Calculated properties

According to DFT (r2SCAN), a B–Li defect pair (B_Si–Li_i) in low quartz (SiO2) (in its lowest form at each charge) (remark: not checked against measurements) has a minimum principal component of the elastic dipole tensor for q = 0 (positive = expansive) of -4.5 eV, an intermediate eigenvalue of the elastic dipole tensor in charge state 0 (positive for lattice expansion) of -2.1 eV and a largest principal value of the elastic dipole tensor in charge state 0 (positive for lattice expansion) of -0.1 eV.
At the DFT (r2SCAN) level, an O atom (bonded to 1 In, 1 Ga and 1 Zn; 2.73 Å from the defect) at an O vacancy with one H 2.2 Å away (charge -1; as H on metal; the missing O was bonded to 2 Ga and 1 Zn; the metals nearest to the vacant site are Ga at 1.6 Å, Zn at 1.7 Å, Ga at 2.7 Å, Zn at 3.1 Å and Zn at 3.2 Å) in amorphous oxide with a metal composition of In:Ga:Zn = 1:1:2 (remark: such values missed their lab check; a learned potential made the glass; metals trap two of the electrons, and in HSE06 such forms are almost never as stable as charge +1; includes a lasting rearrangement of the glass) shows a ¹⁷O quadrupole coupling constant (C_Q) of 5.56 MHz and an asymmetry parameter of the nuclear quadrupole interaction of 0.61.
According to harmonic transition-state theory on RPBE//rev-vdW-DF2, the reaction Pt(CH3)3(Cp)* → Pt(cyclo[CCHCHCHCH])(CH3)3* + H* on Si-terminated PtSi(011) (axes b < a < c) precovered with 3.8 N(CH3)2 per nm² (1.58 nm² cell) (remark: may be too fast, as any rise to the separated fragments isn't counted) has a log10 of the probability of reaction per impinging gas molecule at 300 °C, provided the layer does not block it of -27.5.
At the PBEsol on HSE06 geometries level, a Ga–Ga defect pair (GaAl–GaAl) in α-Al2O3 [R-3c] (charge -1, spin 1/2, about C1 symmetry, nucleus: Ga with 4 O at 1.98 to 2.27 Å, part of the defect and with the most spin) (remark: this charge is never the stable one) shows a ⁶⁹Ga quadrupole coupling constant of 21.5 MHz and a local spin population from Voronoi analysis of 0.366 electrons.
At the hybrid DFT (HSE06) level, interstitial O near the interface of HfO2/SiO2 on Si(001) (0.6 Å into the Si from interface 1, the upper (001) face of Si against SiO2, bonded to 2 Si at charge 0, bonded to 2 Si at charge -2) (remark: one site in one model; its rebonding leaves an atom further out short of a bond; its depth differs with its charge; this method missed its lab check) shows an isotropic hyperfine coupling constant A_iso of the 29Si nucleus with the most spin density, charge state -1 of -260.7 MHz.
According to r2SCAN+rVV10//rev-vdW-DF2, SiCl3N(C(CH3)(NCH3))(CH3) adsorbed on Co/Si-terminated CoSi2(110) (remark: the same calculation in rev-vdW-DF2 missed its lab check on binding energies; a lower, chelated state may have been missed) has a harmonic Gibbs free energy of adsorption at 10 Pa and 200 °C of 0.62 eV, a harmonic Gibbs free energy of adsorption at 10 Pa and 300 °C of 0.92 eV and a harmonic Gibbs free energy of adsorption at 10 Pa and 400 °C of 1.22 eV.
At the HSE06 at r2SCAN's lattice level, C on O's site next to Ga on Zr's site in monoclinic ZrO2 [P21/c] (charge +1, at a 3-fold site of O, C1 symmetry) (remark: the structure may be metastable in r2SCAN) shows a ⟨d(C–O)⟩ over 2 O neighbors of the defect C of 1.422 Å.
According to r2SCAN with semicore states, a Zn atom (bonded to 5 O at 1.96 to 2.23 Å) in non-crystalline In-Zn oxide of metal composition In:Zn = 1:5 (defect-free, quenched sample 6) (remark: such values missed their lab check; a learned potential made the glass; the sign means little, as η is near 1) has a ⁶⁷Zn NQCC (C_Q) of 21.3 MHz.
According to r2SCAN+rVV10, the reaction Si-O + HBr → Si-Br + H-O of one molecule with one Si-O bond in F-doped silicon oxide (SiOF) with 7 at.% F (amorphous Si36F8O68 model) (at one 1.59 Å bond picked as typical, with the attacked Si bonded to 1 F and 3 O, and the leaving O to 2 Si at an angle of 153° to the bond, in the product) (remark: the glass is a bond-switching model; the attacked bond doesn't fully break) has a d(Si–O) between the attacked and leaving atoms of 1.80 Å, a Si–Br distance (attacked atom to the molecule's Br) of 2.26 Å, a Br(molecule)–H(transferred) distance of 3.98 Å and a distance between the leaving O and the transferred H of 0.98 Å.
At the LAK on r2SCAN geometries level, Be-doped 3C-SiC (F-43m, 7.6×10²⁰ cm⁻³, 1.56% of Si sites substituted) (periodic array of neutral dopants, at the undoped r2SCAN lattice, site symmetry 3m, no spin-orbit coupling) (remark: not checked against measurements; another form is close in energy, and other methods may prefer it) shows a VBM shift upon doping, with host-core alignment of 0.088 eV, a remaining spectral weight at the top of the valence band of 79 %, a projection of the VBM state onto Be of 2.8 %, a valence band edge spin splitting (minority minus majority) of -0.034 eV, a host-core-aligned shift of the conduction band minimum (CBM) with doping of 0.070 eV and a spectral weight retained by the conduction band edge of 99 %.
According to r2SCAN+rVV10, the reaction Ca-O + H2 → Ca-H + H-O of one molecule with one Ca-O bond in amorphous CaMgSi2O6 (at one 2.31 Å bond picked for a low transition state, with the attacked Ca bonded to 6 O, and the leaving O to 1 Si and 2 Ca at angles of 108° and 132° to the bond, in the product) (remark: a learned potential made the glass; other bonds change too; the attacked bond doesn't fully break) has a Bader charge on the attacked Ca atom of 1.63 e, a leaving O Bader charge of -1.54 e, a net Bader charge on the reacting molecule's attacking H of -0.74 e and an atoms-in-molecules (AIM) net charge of the transferred hydrogen of 0.66 e.
At the DFT (r2SCAN) level, dissolved W in cubic AlOs [Pm-3m] (rich limits set by the pure elements or spontaneous vacancies, ignoring other compounds) (remark: this method missed its lab check) shows an activation energy for Al-vacancy-mediated diffusion at equilibrium under Os-rich conditions, referenced to the most stable site of 7.94 eV and a Q (V_Al mechanism, equilibrium, Al-rich, from the most stable site) of 8.82 eV.
According to DFT (r2SCAN), a Zn atom (bonded to 4 O; 3.84 Å from the defect) at an O vacancy (charge 0; the missing O was bonded to 3 Ga and 1 Zn; nearest metals Ga at 1.4 Å, Ga at 1.8 Å, Zn at 2.6 Å, Ga at 2.8 Å and Ga at 3.5 Å) in non-crystalline Ga-Zn oxide of metal composition Ga:Zn = 5:1 (remark: not checked against measurements; a learned potential made the glass; includes a lasting rearrangement of the glass; with the core hole its sign may differ) has an initial-state Zn 1s core-level binding energy shift relative to the Zn average in the defect-free film of 0.06 eV and an initial-state chemical shift of the Zn 1s XPS binding energy from the same atom's defect-free value of -0.03 eV.
At the r2SCAN molecular dynamics level, the recoil ejection of Br from the surface of rearranged form of bare monoclinic HfO2(001), then modified (O replaced by 2 Br: 0.9 per nm²) (kick along the outward normal to the Br atom, which has 1 Br-Hf bond to the surface and is outermost, 1.06 nm² cell at 0 K) (remark: not checked against measurements) shows an estimated residual outward kinetic energy of Br after escape, for a recoil energy of 6.36 eV of 0.49 eV and an estimated residual outward kinetic energy of Br after escape, for a recoil energy of 7.43 eV of 1.52 eV.
According to hybrid DFT (HSE06), a Co-on-Sn substitution (CoSn) in rutile SnO2 (charge 0, spin 1/2, about D2h symmetry, nucleus: Co with 6 O at 1.91 to 1.93 Å, part of the defect and with the most spin) has a local spin population from Voronoi analysis of 1.167 electrons, a Ns↑ − Ns↓ in the atom's PAW sphere of 0.008 electrons, a spin-up minus spin-down p occupation in the atom's PAW sphere of 0.016 electrons and an atomic d spin population ρd (PAW sphere) of 1.137 electrons.
At the rev-vdW-DF2 level, the decomposition of SiCl4* into SiCl3* and Cl* over Si-terminated C54 TiSi2(111) with C6H6 preadsorbed at 1.7 × 10¹⁴ cm⁻² (1.82 nm² cell) shows a length of the breaking Si-Cl bond in the transition state of 2.15 Å, a TS imaginary mode frequency with a frozen slab (absolute value) of 108 cm^-1, a net adsorbate charge at the transition state from Bader analysis of -0.33 e and a ZPVE correction to the forward barrier height of -0.03 eV.
According to DFT (r2SCAN), interstitial Cl in amorphous Ga-Zn oxide (Ga:Zn = 2:1) (at a site where it rests at charge -1 as a chloride ion, with Cl bonded to Zn at 2.31 Å, Zn at 2.40 Å, Fermi level at the conduction band minimum, against ½Cl2) (remark: a learned potential made the glass; not checked against measurements; one site in one model) has an E_f (q = -1) of -1.39 eV.
According to binary-encounter-Bethe (BEB) theory on G0W0 levels//ωB97X-D3(BJ), gaseous Al(NMe2) (name: (dimethylamido)aluminium) (remark: not checked against measurements) has a total electron-impact ionization cross section at 10 eV of 0.752 Å², a total electron-impact ionization cross section at 12 eV of 1.68 Å², a total electron-impact ionization cross section at 15 eV of 3.16 Å², a total electron-impact ionization cross section at 20 eV of 5.92 Å², a total electron-impact ionization cross section at 30 eV of 9.52 Å² and a total electron-impact ionization cross section at 50 eV of 12.0 Å².
At the HSE06 on r2SCAN geometries level, a Ga atom (bonded to 5 O; 3.05 Å from the defect) at an O vacancy (charge +2; the missing O was bonded to 1 In and 2 Ga; nearest metals Ga at 2.3 Å, Ga at 2.4 Å, In at 2.6 Å, Zn at 2.8 Å and Ga at 3.1 Å) in amorphous oxide with a metal composition of In:Ga:Zn = 2:3:1 (remark: such values missed their lab check; a learned potential made the glass; includes a lasting rearrangement of the glass) shows a C_Q (e²qQ/h) of ⁷¹Ga of 15.7 MHz.
At the collision-limit rate theory on PW6B95-D3(BJ)//ωB97X-D3(BJ) level, the gas-phase conversion of TiH(CH3)Cl2 to TiH2(CH3)Cl via protonolysis by H2 with release of HCl (remark: the same calculation in ωB97M-V missed its lab check on rates; no saddle was found, and the real rate may be far lower) shows a log10 of an upper bound on the high-pressure-limit rate coefficient in cm³ molecule⁻¹ s⁻¹ at 100 °C of -35.6, a log10 of an upper bound on the high-pressure-limit rate coefficient in cm³ molecule⁻¹ s⁻¹ at 200 °C of -29.7, a log10 of an upper bound on the high-pressure-limit rate coefficient in cm³ molecule⁻¹ s⁻¹ at 300 °C of -25.9 and a log10 of an upper bound on the high-pressure-limit rate coefficient in cm³ molecule⁻¹ s⁻¹ at 400 °C of -23.2.
According to RPBE on r2SCAN geometries, Bi migration by the vacancy mechanism in ZrC [Fm-3m] (on Zr's site, paired with a vacancy of Zr) (remark: not checked against measurements; an upper bound; a lower path may be missing; activation energies built on it missed their lab check) has a migration energy for three-dimensional diffusion of 5.68 eV and an E_saddle,max (solute hops) − E_min (solute–vacancy pair) of 4.30 eV.
At the r2SCAN ΔSCF level, a Zn atom (with a share of the trapped electrons; neighbours O at 2.03, 2.05 and 2.05 Å; nearest metal Zn at 2.54 Å; 1.27 Å from the defect) at an O vacancy (charge 0; the missing O was bonded to 4 Zn; nearest metals Zn at 1.3 Å, Zn at 1.7 Å, Zn at 1.8 Å, Zn at 2.9 Å and Zn at 3.5 Å) in amorphous Ga-Zn oxide (Ga:Zn = 1:5) (remark: not checked against measurements; a learned potential made the glass) shows a zinc 2p core-level binding energy minus its mean value in the film without defects of -0.16 eV.
According to DFT (r2SCAN), a F–H defect pair (F_O–H_i) in C-type Sc2O3 (charge -1, C1 symmetry, atom: the defect's F, with 4 Sc and 1 O as neighbours) has an on-site IFC along the stiffest principal axis (rest of the lattice fixed) of 9.09 eV/Å², an on-site force constant along the intermediate principal axis (all other atoms fixed) of 6.21 eV/Å² and a lowest eigenvalue of the single-atom Hessian (all other atoms frozen) of 3.03 eV/Å².
At the transition-state theory on RPBE//r2SCAN+rVV10 level, the etch step *NiBr + *Br → NiBr2(g) (the Ni is an adatom, and takes Br from the terrace) on Br-covered Ni(111) (1.2 Br atoms per nm² on the terrace) (0.83 nm² cell) (remark: not checked against measurements; a higher saddle may lie on the way; the products lie above the transition state) shows a log10(k/s⁻¹) for barrier crossing at 25 °C of 11.5, a log10(k/s⁻¹) for barrier crossing at 250 °C of 12.0 and a log10(k/s⁻¹) for barrier crossing at 600 °C of 12.2.
According to hybrid DFT (HSE06), Mg on Ga's site next to interstitial H in zinc-blende GaAs [F-43m] (in its lowest form at each charge) (remark: the pair may not be bound; one charge would lose its carrier to a band) has a (0/-2) defect level above the top of the valence band of 1.31 eV, a rate of change with pressure of ET − EV for the (0/-2) level of -19 meV/GPa and a shift per unit pressure of the (0/-2) trap depth measured from the conduction band edge, EC − ET of 137 meV/GPa.
At the RPBE//rev-vdW-DF2 level, adsorbed CH3C(CH3)NCHCHN on Al-terminated NiAl(100) (remark: the same calculation in rev-vdW-DF2 missed its lab check) shows a formation energy E_f with respect to gaseous CH4, NH3 and H2 of 5.45 eV.
According to RPBE on r2SCAN geometries, vacancy-assisted Cd migration in cubic NbC [Fm-3m] (on Nb's site, paired with a vacancy of Nb) (remark: not checked against measurements; the ideal crystal is unstable in this method; an upper bound; activation energies built on it missed their lab check) has a migration energy for three-dimensional diffusion of 3.13 eV and an E_saddle,max (solute hops) − E_min (solute–vacancy pair) of 1.05 eV.
At the r2SCAN+rVV10 level, cation-deficient wurtzite Zn0.67Mg0.33O with 2.08% of cation sites vacant to compensate Ce on 2.08% of cation sites (stress-free, one quasi-random Zn30Mg16CeO48 cell, uniform polarization reversal through the layered hexagonal structure) (remark: not checked against measurements; probably an upper bound) shows a polarisation switching barrier of 56.1 meV per formula unit.
At the r2SCAN on HSE06 geometries level, Ge on Al's site next to Sc on Al's site in wurtzite AlN [P63mc] (charge 0, spin 1/2, about C1 symmetry, nucleus: Al with 4 N at 1.88 to 1.89 Å, 3.17 Å from the atom with the most spin) (remark: this charge is never the stable one; the isotropic part lacks core polarization) shows a ²⁷Al Fermi contact coupling A_iso of 32.8 MHz and a ²⁷Al dipolar hyperfine coupling b (A∥ = a_iso + 2b) of 2.10 MHz.
At the r2SCAN ΔSCF on r2SCAN+rVV10 geometries level, a C atom (in C5HF6O2; bonded to H and 2 C) of reacted hexafluoroacetylacetone (enol) (split into C5HF6O2 (on Y) and H (on O)) on bixbyite-phase Y2O3(111) after hydroxylation, with 3.1 OH/nm² in bridging positions (coverage 0.52 per nm²) (remark: its lab check passed, but had no case like this; other products may be lower; less sure, as electrons probably drifted into a level that the hole pulls down) shows a C 1s BE (vs. E_vac of the adsorbate-free surface, one-point calibration to experiment) of 289.32 eV.
According to RPBE, Al-site S at the coincidence interface of IrAl(110) on O-terminated α-quartz SiO2(0001) (one solute atom per 1.27 nm², matched at 10:6 surface cells, rotated by 0°, SiO2 strained by 1.4% and -0.6%) (remark: the same calculation in r2SCAN missed its lab check; an idealized interface, with no sites tried inside the SiO2; the partner has distorted; the conductor would break within itself first; the fracture surfaces are metastable; the bare oxygen-rich face may have a lower form) has a ΔW_sep per solute atom (Rice-Wang), solute on the IrAl fracture surface, negative for embrittlement of -2.94 eV.
According to harmonic transition-state theory on optB88-vdW//rev-vdW-DF2, the reaction Mo((CH3)3CN)2(N(CH3)2)2* → Mo((CH3)3CN)2(N(CH3)2)* + N(CH3)2* on Si-terminated tetragonal MoSi2(112) precovered with 4.8 H per nm² (1.65 nm² cell) (remark: the same calculation in rev-vdW-DF2 missed its lab check on clean surfaces' barriers; may be too fast, as any rise to the separated fragments isn't counted) has a decadic logarithm of the forward rate coefficient in s⁻¹ at 200 °C of 10.4, a decadic logarithm of the forward rate coefficient in s⁻¹ at 300 °C of 10.9, a decadic logarithm of the forward rate coefficient in s⁻¹ at 400 °C of 11.3 and a log10 of the probability of reaction per impinging gas molecule at 300 °C, provided the layer does not block it of 0.0.